* an extra In atom in amorphous SiOCN with 11% H, Fermi level at mid-gap: PBEsol on r²SCAN geometries (remark: not checked against measurements; the glass is a bond-switching model) charge state with the lowest formation energy 1 e
* excess Cu atom in non-crystalline HfSiO₄, Fermi energy at midgap: HSE06 on r²SCAN geometries (remark: not checked against measurements; a learned potential made the glass) charge state with the lowest formation energy 1 e
* an extra Tl atom in hydrogenated amorphous silicon nitride (SiN:H) with 20% H, Fermi level at mid-gap: r²SCAN+rVV10 on r²SCAN geometries (remark: not checked against measurements; the glass is a bond-switching model; the guest binds to a flaw of the glass in some cells) charge state with the lowest formation energy 1 e
* excess K atom in non-crystalline Si₃N₄, Fermi energy at midgap: HSE06 on r²SCAN geometries (remark: not checked against measurements; a learned potential made the glass; the guest binds to a flaw of the glass in some cells) charge state with the lowest formation energy 1 e
* interstitial In in amorphous BN with sp²-hybridized bonding, Fermi energy at midgap: DD-PBE0 on r²SCAN geometries (remark: not checked against measurements; the glass is a bond-switching model) charge state with the lowest formation energy 1 e
* excess Cu atom in non-crystalline GeS₂, Fermi energy at midgap: HSE06 on r²SCAN geometries (remark: not checked against measurements; a learned potential made the glass; no lower charge was tried; the guest binds to a flaw of the glass in some cells) charge state with the lowest formation energy -1 e
* an extra Na atom in amorphous LaAlO3, Fermi level at mid-gap: r2SCAN meta-GGA (remark: not checked against measurements; a learned potential made the glass) charge state with the lowest formation energy 1 e
* interstitial Co in organosilicate glass (SiCOH) with a CH3/Si ratio of 2/3, Fermi energy at midgap: r²SCAN+rVV10 on r²SCAN geometries (remark: not checked against measurements; the glass is a bond-switching model; a higher charge may be more stable) charge state with the lowest formation energy 1 e
* excess Be atom in non-crystalline Si₃N₄, Fermi energy at midgap: r2SCAN meta-GGA (remark: not checked against measurements; a learned potential made the glass; no lower charge was tried; the guest binds to a flaw of the glass in some cells) charge state with the lowest formation energy 0.00 e
* excess Sc atom in non-crystalline Si₃N₄, Fermi energy at midgap: DD-PBE0 on r²SCAN geometries (remark: not checked against measurements; a learned potential made the glass; the guest binds to a flaw of the glass in some cells) charge state with the lowest formation energy 1 e
* excess Ir atom in non-crystalline Si₃N₄, Fermi energy at midgap: r²SCAN+rVV10 on r²SCAN geometries (remark: not checked against measurements; a learned potential made the glass; no lower charge was tried; the guest binds to a flaw of the glass in some cells) charge state with the lowest formation energy -1 e
* an extra In atom in organosilicate glass (SiCOH) with one methyl group to three Si, Fermi level at mid-gap: PBEsol on r²SCAN geometries (remark: not checked against measurements; the glass is a bond-switching model) charge state with the lowest formation energy 1 e